1. orthorhombic zinc vanadium oxide Zn₃V₂O₈ (space group Cmce), lead on the vanadium site (Pb_V), 1/4 substitution: r²SCAN (remark: doubtful) net spin magnetization integrated over the cell 1 μB
2. monoclinic Tl₅Cl₃Br₂ (space group C2/m), oxygen on the chlorine site (OCl) (6-fold site), dopant: O, 11.1%: TM net spin magnetization integrated over the cell 1 μB, largest atomic spin magnetic moment 0.526 μB
3. monoclinic cadmium gallium aluminum oxide CdGa₅Al₅O₁₆ (space group Cm), germanium on the gallium site (GeGa) (site 3 of 4), 1/5 substitution: PBEsol (remark: doubtful) net spin magnetization integrated over the cell 0.125 μB, largest atomic spin magnetic moment 0.031 μB
4. trigonal CdGeTeO₆ (space group P312), nitrogen on the oxygen site (NO), 1/18 substitution: r²SCAN net spin magnetization integrated over the cell 1 μB, largest atomic spin magnetic moment 0.738 μB
5. orthorhombic MgB₂C₂ (space group Pnnm), neutral interstitial carbon (Cᵢ), 60-atom host supercell: r²SCAN+rVV10 net spin magnetization integrated over the cell 2 μB, largest atomic spin magnetic moment 0.244 μB
6. ZrSn3S8 (space group P3m1), P substituting for S (site 4 of 8), 1 in 24: rVV10 net spin magnetization integrated over the cell 1 μB, largest atomic spin magnetic moment 0.394 μB
7. rhombohedral yttrium aluminum oxide Y₃AlO (space group R-3m), iron on the aluminum site (FeAl), 1/7 substitution: r²SCAN (remark: doubtful) net spin magnetization integrated over the cell 1.386 μB
8. tetragonal copper mercury oxide Cu₂HgO₄ (space group I4₁/a), silver on the mercury site (AgHg), 1/4 substitution: r²SCAN+D3(BJ)-ATM net spin magnetization integrated over the cell 1 μB, largest atomic spin magnetic moment 0.353 μB
9. trigonal scandium indium aluminum nitride ScInAl₂N₄ (space group P3m1), neutral aluminum-site vacancy (VAl) (site 1 of 4), 48-atom host supercell: r²SCAN net spin magnetization integrated over the cell 3 μB, largest atomic spin magnetic moment 0.688 μB
10. hexagonal Mg₃BN₃ (space group P6₃/m), neutral interstitial boron (Bᵢ), 28-atom host supercell: PBEsol net spin magnetization integrated over the cell 0.984 μB, largest atomic spin magnetic moment 0.210 μB
11. cubic lithium platinum hydride Li₂PtH₆ (space group Fm-3m), iron on the platinum site (FePt), 1/8 substitution: AM05 net spin magnetization integrated over the cell 2 μB, largest atomic spin magnetic moment 1.929 μB
12. NaYCoWO6 (space group P21), neutral Y-on-Na antisite, 40-atom cell: r²SCAN net spin magnetization integrated over the cell 10 μB, largest atomic spin magnetic moment 2.469 μB
13. Sc2TiVO6 (space group R3), neutral Sc vacancy (site 2 of 2), 40-atom cell: r²SCAN+D3(BJ)-ATM (remark: not the ground state) net spin magnetization integrated over the cell 9 μB, largest atomic spin magnetic moment 1.706 μB
14. rhombohedral AcOH (space group R-3m), nitrogen on the oxygen site (NO), 1/8 substitution: PBEsol net spin magnetization integrated over the cell 1 μB, largest atomic spin magnetic moment 0.595 μB
15. triclinic KIBr₆ (space group P-1), neutral interstitial hydrogen atom (Hᵢ), 24-atom host supercell: LDA net spin magnetization integrated over the cell 1 μB, largest atomic spin magnetic moment 0.470 μB
16. B-V₂O₅ (space group C2/c), molybdenum on the vanadium site (Mo_V), 1/12 substitution: AM05 (remark: doubtful) net spin magnetization integrated over the cell 0.361 μB, largest atomic spin magnetic moment 0.130 μB
17. triclinic copper zinc tungsten oxide CuZn₂WO₆ (space group P1), neutral zinc-site vacancy (VZn) (5-fold site), 30-atom host supercell: AM05 net spin magnetization integrated over the cell 1 μB, largest atomic spin magnetic moment 0.488 μB
18. β-Ga2Se3 (space group Cc), Ca substituting for Ga (site 2 of 2), 1 in 20: PBEsol net spin magnetization integrated over the cell 1 μB, largest atomic spin magnetic moment 0.255 μB
19. orthorhombic lanthanum yttrium scandium oxide LaYSc₂O₆ (space group Pmn2₁), neutral lanthanum-site vacancy (VLa), 40-atom host supercell: v2-sregTM net spin magnetization integrated over the cell 2.993 μB, largest atomic spin magnetic moment 0.562 μB
20. monoclinic barium lanthanum niobium oxide Ba₂LaNbO₆ (space group P2₁/c), neutral barium-site vacancy (VBa), 40-atom host supercell: HSE06 (remark: doubtful) net spin magnetization integrated over the cell 2 μB
21. monoclinic tin oxide Sn₃O₄ (space group P2₁/c), molybdenum on the tin site (MoSn) (3-fold site), 1/12 substitution: PBEsol net spin magnetization integrated over the cell 0.000 μB, largest atomic spin magnetic moment 0.000 μB
22. cubic GdFe₂ intermetallic (space group Fd-3m), aluminum on the iron site (AlFe), 1/16 substitution: r²SCAN (remark: doubtful) net spin magnetization integrated over the cell 86.18 μB
23. rhombohedral yttrium scandium gallium nitride Y₆ScGaN₈ (space group R-3m), silicon on the nitrogen site (SiN) (site 2 of 4), 1/24 substitution: PBEsol net spin magnetization integrated over the cell 1.01 μB, largest atomic spin magnetic moment 0.325 μB
24. ferroelectric RbH₂PO₄ (space group Fdd2), neutral rubidium-site vacancy (VRb), 32-atom host supercell: SCAN net spin magnetization integrated over the cell 1 μB, largest atomic spin magnetic moment 0.221 μB
25. monoclinic BaN₃Cl (space group P2₁/m), neutral nitrogen on the chlorine site (NCl), 30-atom host supercell: r²SCAN+rVV10 net spin magnetization integrated over the cell 2 μB, largest atomic spin magnetic moment 1.812 μB
26. AlSb (space group F-43m), Br substituting for Sb, 1 in 16: r²SCAN net spin magnetization integrated over the cell 0.000 μB, largest atomic spin magnetic moment 0.000 μB
27. α-cristobalite GeO₂ (space group P4₁2₁2), iridium on the germanium site (IrGe), 1/8 substitution: r²SCAN net spin magnetization integrated over the cell 3 μB, largest atomic spin magnetic moment 1.857 μB
28. tetragonal cesium rubidium osmium oxide CsRb₂OsO₄ (space group I-4m2), ruthenium on the osmium site (RuOs), 1/4 substitution: r²SCAN+D3(BJ) net spin magnetization integrated over the cell 4 μB, largest atomic spin magnetic moment 1.019 μB
29. rhombohedral FeBiO₃ (space group R3c), gold on the bismuth site (AuBi), 1/8 substitution: r²SCAN+rVV10 net spin magnetization integrated over the cell 0.000 μB, largest atomic spin magnetic moment 3.879 μB
30. NaAuS2O8 (space group P21/c), neutral S-on-Au antisite, 48-atom cell: r²SCAN+rVV10 net spin magnetization integrated over the cell 1 μB, largest atomic spin magnetic moment 0.249 μB
31. tetragonal scandium aluminum nitride ScAl₂N₃ (space group I-4m2), iron on the aluminum site (FeAl), 1/10 substitution: optB88-vdW net spin magnetization integrated over the cell 5 μB, largest atomic spin magnetic moment 3.590 μB
32. wurtzite InAs (space group P63mc), Ti substituting for In, 1 in 18: r²SCAN+D3(BJ) (remark: doubtful: the moment doesn't fit the electron count, so bands are partly filled on this k-mesh) net spin magnetization integrated over the cell 0.750 μB, largest atomic spin magnetic moment 0.664 μB